DFT results

crystal; case; method; remark; result
OH-terminated SiO₂(101) (α-cristobalite, single silanols, 4.9 OH nm⁻²); "etch step (*O)GeF3 + H2O(g) → *OH + GeF3(OH)(g) (H2O breaking the last Ge-O back bond; once the site has reacted with 2 HF; Ge in place of the reacting Si atom; the site also has a dative bond to *OH), 1.63 nm² cell"; HSE06-D3(BJ)//r2SCAN+rVV10 with a ωB97M-V cluster correction; not checked against measurements; "adsorption energy E_ads before reaction (negative = exothermic) -0.84 eV; E_rxn (non-interacting products minus non-interacting reactants) 0.26 eV; reaction energy ΔE_r (free reactants to adsorbed products, desorption excluded) -0.62 eV; E_des of the gaseous product 0.88 eV"
Si(100)-(2×1) surface with every surface dimer terminated by one F per atom; "etch step (*Si)SiF3 + HF(g) → *SiH + SiF4(g) (HF breaking the last Si-Si back bond; once the site has reacted with 2 F2; Ge in place of one of the site's Si neighbours), 1.18 nm² cell"; HSE06-D3(BJ)//r2SCAN+rVV10; not checked against measurements; "E_ads before reaction (negative = bound) -0.19 eV; energy of the separated products relative to the separated reactants -1.27 eV; energy of the adsorbed products relative to the separated reactants, before desorption -1.65 eV; energy to desorb the gaseous product 0.37 eV"